HfF4 (100) with one HfF4 unit added, reaction Hf* + F* + CH4(g) → Hf(CH3)* + HF(g) at the added Hf atom (originally bonded to 6 F), periodic surface cell, 1.52 nm² in area
functional: r²SCAN+rVV10
remark: not checked against measurements
energy change on ligand uptake: 2.38 eV

InF3 (01-12), reaction In(hfac)2* + F* + Hhfac(g) → In(hfac)3* + HF(g) at a top In atom (originally bonded to 6 F), periodic surface cell, 1.17 nm² in area
functional: HSE06-D3(BJ)//r²SCAN+rVV10
remark: not checked against measurements; a state may be metastable; crowded by its periodic images
energy change on ligand uptake: 0.72 eV

clean In2O3(111) surface of the bixbyite phase, reaction InCl3* + PMe3(g) → InCl3(PMe3)* at a top In atom (originally bonded to 5 O), periodic surface cell, 1.78 nm² in area
functional: RPBE//r²SCAN+rVV10
remark: not checked against measurements; a state may be metastable; the last uptake includes an O atom's return to its site
energy change on ligand uptake: -0.84 eV

MgCl2 (10-14), reaction Mg* + Cl* + HI(g) → MgI* + HCl(g) at a top Mg atom (originally bonded to 5 Cl), periodic surface cell, 1.56 nm² in area
functional: RPBE//r²SCAN+rVV10
remark: not checked against measurements
energy change on ligand uptake: 0.24 eV